Calculated properties

| crystal | case | functional | remark | kiz (Maxwellian, Te = 2 eV) [m³/s] | kiz (Maxwellian, Te = 3 eV) [m³/s] | kiz (Maxwellian, Te = 5 eV) [m³/s] | kiz (Maxwellian, Te = 10 eV) [m³/s] |
|---|---|---|---|---|---|---|---|
| gaseous i-C3F7 | name: heptafluoroisopropyl radical | binary-encounter-Bethe (BEB) theory on G0W0 levels//ωB97X-D3(BJ) | not checked against measurements | 3.4e-17 | 4.8e-16 | 5.4e-15 | 4.6e-14 |
| gaseous IrCp(CO)(NH3) | name: ammine(carbonyl)(cyclopentadienyl)iridium | binary-encounter-Bethe (BEB) theory on G0W0 levels//ωB97X-D3(BJ) | not checked against measurements | 2.9e-15 | 1.4e-14 | 5.9e-14 | 2.3e-13 |